CH₃CH₂I* → CH₂CH₂I* + H* on Rh(111) at a MeCp precoverage of 1.9 nm⁻², slab cell with a surface area of 1.57 nm² | rev-vdW-DF2 (remark: this method missed its lab check on clean surfaces' barriers; any barrier to entering the layer is left out; only an estimate, as no saddle converged; a reactant or product has no intact minimum; further bonds break past the saddle) | energy of the activated complex relative to the reactant in the gas phase -0.20 eV
bare TiN(111), ending in Ti, reacted RuO4 (split into Ru (on Ti) and 4 × O (on Ti)), at a coverage of 1.08/nm² | r²SCAN on r²SCAN+rVV10 geometries (remark: other products may be lower) | work function of the adsorbate-covered surface 4.42 eV
antiparallel bilayer of Bi2SeTe2 sliding from AbCaB CbAcB to AbCaB AcBaC stacking, anion positions in capital letters, lowest atomic plane first | LDA (remark: not checked against measurements) | γDW (shear, Frenkel-Kontorova) 0.989 eV/nm | energy per unit length of a tensile strain soliton (FK model) 1.622 eV/nm | tensile soliton width (Frenkel-Kontorova model) 4.93 nm
interstitial hydrogen in amorphous InGaZnO₄, model 7 (168 atoms/cell) | HSE06 + transition-state theory with r²SCAN prefactors (remark: a learned potential made the glass; the activation energy is too high, to judge by measurements) | effective activation energy of defect diffusion, charge state +1, 100 to 400 °C 1.03 eV | base-10 logarithm of the diffusivity prefactor D0 in cm²/s in the +1 charge state, 100–400 °C -2.2
cubic Y₂O₃, cobalt-for-yttrium substitution, on Y bonded to 6 O at 2.28 Å on average, magnetization 5 μB per cell at charge +3 and 6 μB per cell at charge +2 | r2SCAN (remark: the same atoms are lower as another defect; may be a broken-symmetry spin state; the spin is unsure; one charge would lose its carrier to a band; the host also self-traps holes; such energies were too low in their lab check) | Franck-Condon photoionization energy for hole release from charge +3 0.42 eV
Ge(111), with one H on each top Ge atom, etch step (*Ge)2GeI2 + I(g) → (*Ge)GeI3 + *Ge• (I• breaking the Ge-Ge back bond; once the site has reacted with 1 HI), 1.25 nm² cell | RPBE//r²SCAN+rVV10 (remark: r2SCAN+rVV10 missed its lab check on barriers; its electronic state is in doubt; semilocal DFT tends to lower or remove radicals' barriers) | Ea from the adsorbed state 0.37 eV | activation barrier in the reverse direction 0.65 eV
the aqueous cleavage of the Si-Ge bond of Si(OH)F2-GeH3 (a cluster model of SiGe) by F⁻, 3 further explicit waters, etchant at 1 mol/L, an alternative to the lowest path found, associative path | PBE0-D3(BJ)/SMD//B3LYP-D4 (remark: this method missed its lab check; ωB97M-V's barriers for Ge and SiGe are far above those from measured etch rates) | Gibbs free energy barrier at 25 °C (largest rise from the reactants or any preceding minimum) 55.9 kJ mol⁻¹
3C-SiC (F-43m), V on C's site, charge +1, 2 unpaired electrons, V relaxed off the site, like an interstitial beside a vacancy, no free-carrier scattering | r²SCAN + T-matrix and Boltzmann transport (remark: this method missed its lab check on dopants that give free carriers; the defect's scattering is probably a little low; leaves out scattering by the defect's spin or reorientation; may not be converged in the phonon mesh; rough, as it's largely extrapolated to long waves) | lattice thermal conductivity κL (300 K, 1e21 defects/cm³) 60.6 W m⁻¹ K⁻¹
bare Si(100) in the buckled-dimer p(2×2) phase, reaction SiH3(NiPr2) → SiH3* + NiPr2* (dissociative adsorption), A_cell = 1.18 nm² | r²SCAN+rVV10 (remark: not checked against measurements) | initial-state adsorption energy ΔE_ads (negative if energetically favourable) -1.28 eV | reaction energy referenced to the separated reactants, for the most favorable site found -2.69 eV
Ir(111) surface with a (2×2) overlayer of O in fcc hollows at 0.25 ML coverage, band of the bend of CH bonded to two C and Pt (mixed with the rock of CH3 bonded to Pt; the 6th highest in wavenumber of 6 such; 3 modes per cell) at the reacting site after the step Pt(MeCp)Me3 → C9H15Pt* + H* (Pt(MeCp)Me3 dissociates at a C-H bond of the ring's methyl), 1.0 nm² per periodic cell | PBEsol (remark: not checked against measurements; the product may have lower forms) | infrared intensity per cell for polarization perpendicular to the surface 7.4 km/mol
gallium antimonide GaSb (F4̄3m, cubic), Cd_Ga at the Sb core of the 90° Shockley partial dislocation, Burgers vector 1/6⟨112⟩, line along ⟨110⟩, glide plane (111), core structure: glide set, with the double-period reconstruction, one defect per 17.3 Å of line | HSE06 on r²SCAN geometries (remark: the same calculation in r2SCAN missed its lab check in Si; includes the potential of a charged line, which depends on the cell; an electronic state is unsure) | dislocation binding energy for a Fermi level 0.1 eV above the valence band maximum, positive if attractive 0.62 eV | dislocation binding energy for a Fermi level 0.58 eV above the valence band maximum, positive if attractive 0.62 eV
fluorinated ZnO(101̄0) surface of wurtzite, 11.9 F per nm², O atom (in C5HF6O2; bonded to C, and to Zn of the surface) of reacted hexafluoroacetylacetone (enol) (split into C5HF6O2 (on Zn) and H (on O)), at a coverage of 0.75/nm² | r²SCAN on r²SCAN+rVV10 geometries (remark: the surface is metastable, as it has a lower form; other products may be lower) | Bader atomic charge q(O) in the electronic ground state -1.22 e | Bader charge of O with the core hole (hole charge included) -0.75 e | gain in QTAIM electron population of the adsorbate due to the core hole (exaggerates the charge transfer) 0.18